Computed values

Q: What does r2SCAN ΔSCF on r2SCAN+rVV10 geometries give for a C atom (bonded to O and Mo, and to Ti of the surface) of intact adsorbed Mo(CO)6 on clean TiN(100) (adsorption density 0.86 nm⁻²) (remark: not checked against measurements)?
A: The core-level C 1s binding-energy shift (relative to C bonded to O and Mo in gaseous hexacarbonylmolybdenum, after adding the adsorbate-free surface's work function) is -6.12 eV, the initial-state part of the C 1s shift (relative to C bonded to O and Mo in gaseous hexacarbonylmolybdenum, after adding the adsorbate-free surface's work function) is -2.27 eV and the final-state (screening) part of the C 1s shift (relative to C bonded to O and Mo in gaseous hexacarbonylmolybdenum, after adding the adsorbate-free surface's work function) is -3.85 eV.

Q: What does r2SCAN ΔSCF on r2SCAN+rVV10 geometries give for a C atom (bonded to O, and to Ru of the surface) of intact adsorbed CO on clean RuAl(110) (adsorption density 1.00 nm⁻²) (remark: not checked against measurements)?
A: The core-level C 1s binding-energy shift (relative to C bonded to O in gaseous CO, after adding the adsorbate-free surface's work function) is -5.97 eV, the initial-state part of the C 1s shift (relative to C bonded to O in gaseous CO, after adding the adsorbate-free surface's work function) is -0.10 eV and the final-state (screening) part of the C 1s shift (relative to C bonded to O in gaseous CO, after adding the adsorbate-free surface's work function) is -5.87 eV.

Q: What does r2SCAN ΔSCF on r2SCAN+rVV10 geometries give for a C atom (bonded to 3 H and C; 0.7 Å above the adsorbate-free surface's top heavy atom) of intact adsorbed AlEt3 on clean amorphous InGaZnO$_4$ surface (adsorption density 0.86 nm⁻²) (remark: not checked against measurements; one small patch, and a learned potential made the glass; at best metastable, as a reacted form is lower)?
A: The core-level C 1s binding-energy shift (relative to C bonded to 3 H and C in gaseous AlEt3) is 0.64 eV, the initial-state part of the C 1s shift (relative to C bonded to 3 H and C in gaseous AlEt3) is 2.07 eV and the final-state (screening) part of the C 1s shift (relative to C bonded to 3 H and C in gaseous AlEt3) is -1.43 eV.

Q: What does r2SCAN ΔSCF on r2SCAN+rVV10 geometries give for a C atom (in C4H11N2, which has no bond to the surface; bonded to 3 H and C) of reacted N,N'-dimethylacetamidine (turned into C4H11N2 (with H from the slab, with no bond to the surface)) on α-cristobalite SiO2(101) with 4.9 single silanols per nm² (coverage 0.61 per nm²) (remark: not checked against measurements; other products may be lower)?
A: The core-level C 1s binding-energy shift (relative to C bonded to 3 H and C in gaseous HMe-amd) is 0.73 eV, the initial-state part of the C 1s shift (relative to C bonded to 3 H and C in gaseous HMe-amd) is 1.36 eV and the final-state (screening) part of the C 1s shift (relative to C bonded to 3 H and C in gaseous HMe-amd) is -0.63 eV.

Task: estimate the r2SCAN ΔSCF on r2SCAN+rVV10 geometries result for a C atom (bonded to 3 H and N; one of 2 alike) of intact adsorbed 1,3-dimethylimidazol-2-ylidene on Ru(0001) with one hcp-bound O atom per four top-layer Ru atoms (2×2 periodicity) (adsorption density 0.99 nm⁻²) (remark: not checked against measurements; a bond of the surface opens).
Answer: core-level C 1s binding-energy shift (relative to C bonded to 3 H and N in gaseous IMe, after adding the adsorbate-free surface's work function) -0.32 eV, initial-state part of the C 1s shift (relative to C bonded to 3 H and N in gaseous IMe, after adding the adsorbate-free surface's work function) 1.98 eV and final-state (screening) part of the C 1s shift (relative to C bonded to 3 H and N in gaseous IMe, after adding the adsorbate-free surface's work function) -2.30 eV

Q: What does HSE06 ΔSCF on r2SCAN+rVV10 geometries give for a C atom (bonded to H, O and C, and to O of the surface) of intact adsorbed MeCHO on non-crystalline HfO$_2$ carrying 6.7 OH per nm² of surface (adsorption density 0.84 nm⁻²) (remark: not checked against measurements; one small patch, and a learned potential made the glass; a bond of the surface opens)?
A: The core-level C 1s binding-energy shift (relative to C bonded to H, O and C in gaseous MeCHO) is -1.66 eV.

Task: estimate the RPBE ΔSCF on r2SCAN+rVV10 geometries result for a C atom (bonded to H and 2 C, and to Mo of the surface; C-C 1.44 to 1.47 Å, C-surface Mo 2.46 Å) of intact adsorbed thiophene on pristine Mo(110) (adsorption density 0.89 nm⁻²) (remark: not checked against measurements; at best metastable, as a reacted form is lower).
Answer: core-level C 1s binding-energy shift (relative to C bonded to H and 2 C in gaseous thiophene, after adding the adsorbate-free surface's work function) -1.30 eV

Q: What does HSE06 ΔSCF on r2SCAN+rVV10 geometries give for a C atom (in C8H8O2Ru; bonded to O and Ru; one of 2 alike) of the adsorbed product of the step Ru(chd)(CO)3 → Ru(chd)(CO)2* + CO (chd = 1,3-cyclohexadiene) on hydroxylated (0001) surface of α-Al$_2$O$_3$ with a bridging OH density of 15.3 nm⁻² (adsorption density 0.73 nm⁻²) (remark: not checked against measurements; the product may have lower forms)?
A: The core-level C 1s binding-energy shift (relative to C bonded to O and Ru in gaseous Ru(chd)(CO)3) is -1.92 eV.

Q: What does PBEsol ΔSCF on r2SCAN+rVV10 geometries give for a C atom (bonded to 3 H and N; 2.0 Å above the adsorbate-free surface's top heavy atom) of intact adsorbed SiMe3(NMe2) on pristine (0001) facet of β-phase Si$_3$N$_4$ (adsorption density 0.67 nm⁻²) (remark: not checked against measurements; the surface is metastable, as it has a lower form; at best metastable, as a reacted form is lower)?
A: The core-level C 1s binding-energy shift (relative to C bonded to 3 H and N in gaseous SiMe3(NMe2)) is 0.21 eV.

Q: What does RPBE ΔSCF on r2SCAN+rVV10 geometries give for a C atom (bonded to 3 H and N; C-N 1.49 Å; one of 8 alike) of intact adsorbed Ta(NMe2)5 on CoSi$_2$(111) (bare, Si-Co-Si termination) (adsorption density 0.91 nm⁻²) (remark: not checked against measurements; at best metastable, as a reacted form is lower)?
A: The core-level C 1s binding-energy shift (relative to C bonded to 3 H and N in gaseous Ta(NMe2)5, after adding the adsorbate-free surface's work function) is -0.21 eV.

Q: What does r2SCAN ΔSCF on r2SCAN+rVV10 geometries give for a C atom (bonded to H, C and N; one of 2 alike) of intact adsorbed imidazole on dimerized Si(100) (2×1) with a monolayer of Cl, one on each dimer atom (adsorption density 0.85 nm⁻²) (remark: not checked against measurements; a bond of the surface opens; less sure, as electrons probably drifted into a level that the hole pulls down)?
A: The core-level C 1s binding-energy shift (relative to C bonded to H, C and N in gaseous imidazole, 1.37 and 1.37 Å from its heavy neighbours) is 0.95 eV and the final-state (screening) part of the C 1s shift (relative to C bonded to H, C and N in gaseous imidazole, 1.37 and 1.37 Å from its heavy neighbours) is -1.89 eV.

Task: estimate the PBEsol ΔSCF on r2SCAN+rVV10 geometries result for a C atom (bonded to 3 H and O) of intact adsorbed MeOH on ZnO(0001) (wurtzite, hydroxylated, 5.6 bridging OH/nm²) (adsorption density 0.92 nm⁻²) (remark: not checked against measurements; the slab has an unscreened polarization field; a bond of the surface opens).
Answer: core-level C 1s binding-energy shift (relative to C bonded to 3 H and O in gaseous MeOH) -2.36 eV

Task: estimate the r2SCAN ΔSCF on r2SCAN+rVV10 geometries result for a C atom (bonded to F, and to 2 Si and Ni of the surface) of intact adsorbed CF on clean NiSi(010) slab (Miller indices referred to the Pnma cell with b shortest) (adsorption density 0.89 nm⁻²) (remark: not checked against measurements; the thin slab distorts; the surface is metastable, as it has a lower form; a bond of the surface opens).
Answer: core-level C 1s binding-energy shift (relative to C bonded to 4 H in gaseous CH4, after adding the adsorbate-free surface's work function) -1.89 eV, initial-state part of the C 1s shift (relative to C bonded to 4 H in gaseous CH4, after adding the adsorbate-free surface's work function) 3.14 eV and final-state (screening) part of the C 1s shift (relative to C bonded to 4 H in gaseous CH4, after adding the adsorbate-free surface's work function) -5.03 eV

Task: estimate the RPBE ΔSCF on r2SCAN+rVV10 geometries result for a C atom (bonded to 3 H and N; one of 6 alike) of intact adsorbed SiH(NMe2)3 on Ir(111)-(2×2) with 0.25 ML of O in fcc sites (adsorption density 0.98 nm⁻²) (remark: not checked against measurements; at best metastable, as a reacted form is lower).
Answer: core-level C 1s binding-energy shift (relative to C bonded to 3 H and N in gaseous SiH(NMe2)3, after adding the adsorbate-free surface's work function) -0.32 eV

Task: estimate the r2SCAN ΔSCF on r2SCAN+rVV10 geometries result for a C atom (bonded to H and 2 C, and to Rh of the surface; one of 6 alike) of intact adsorbed benzene on bare Rh(111) (coverage 1.01 per nm²) (remark: not checked against measurements).
Answer: core-level C 1s binding-energy shift (relative to C bonded to H and 2 C in gaseous C6H6, after adding the adsorbate-free surface's work function) -0.88 eV, initial-state part of the C 1s shift (relative to C bonded to H and 2 C in gaseous C6H6, after adding the adsorbate-free surface's work function) 1.95 eV and final-state (screening) part of the C 1s shift (relative to C bonded to H and 2 C in gaseous C6H6, after adding the adsorbate-free surface's work function) -2.83 eV

Task: estimate the PBEsol ΔSCF on r2SCAN+rVV10 geometries result for a C atom (in C4H12NSi; bonded to 3 H and N; one of 2 alike) of reacted SiMe3(NMe2) (split into C4H12NSi (on Ga and N) and CH3 (on Ga)) on clean GaN(10$\bar{1}$0) (adsorption density 1.01 nm⁻²) (remark: not checked against measurements; other products may be lower).
Answer: core-level C 1s binding-energy shift (relative to C bonded to 3 H and N in gaseous SiMe3(NMe2)) 0.05 eV

Q: What does HSE06 ΔSCF on r2SCAN geometries give for a substitutional indium dopant in cubic C (No. 227) (charge -1, atom: C with 3 C at 1.49 Å and 1 In at 1.90 Å, 1.9 Å from the defect) (remark: such values missed their lab check)?
A: The core-level C 1s binding-energy shift (relative to the perfect crystal) is -3.11 eV.

Q: What does r2SCAN ΔSCF on HSE06 geometries give for a C atom (bonded to 3 Si at 1.78 to 1.79 Å; 0.0 Å from the defect's centre; 0.2 Å into the 4H-SiC from the interface) at a C dangling bond (backed by three Si) (charge -1; 0.2 Å into the 4H-SiC from the interface) in a stack of SiO2 on 4H-SiC(1-100) (remark: atoms' shifts narrowly missed their lab check; one small model of the interface)?
A: The core-level C 1s binding-energy shift (relative to the mean line inside the 4H-SiC without the defect) is -2.25 eV.

Task: estimate the PBEsol ΔSCF on r2SCAN+rVV10 geometries result for a C atom (bonded to 3 H and C; one of 2 alike) of intact adsorbed iPrOH on distorted, bare (100) slab of cubic TaN (adsorption density 0.65 nm⁻²) (remark: not checked against measurements; the thin slab distorts; the surface is metastable, as it has a lower form; the slab is probably too thin, so it may be 0.4 eV off; the hole is probably overscreened in this small cell).
Answer: core-level C 1s binding-energy shift (relative to C bonded to 3 H and C in gaseous iPrOH, after adding the adsorbate-free surface's work function) -1.17 eV

Q: What does r2SCAN ΔSCF on r2SCAN+rVV10 geometries give for a C atom (bonded to 2 O and C) of intact adsorbed acetic acid on bare Co(0001) (coverage 1.19 per nm²) (remark: not checked against measurements)?
A: The core-level C 1s binding-energy shift (relative to C bonded to 2 O and C in gaseous AcOH, after adding the adsorbate-free surface's work function) is -2.79 eV, the initial-state part of the C 1s shift (relative to C bonded to 2 O and C in gaseous AcOH, after adding the adsorbate-free surface's work function) is 2.28 eV and the final-state (screening) part of the C 1s shift (relative to C bonded to 2 O and C in gaseous AcOH, after adding the adsorbate-free surface's work function) is -5.07 eV.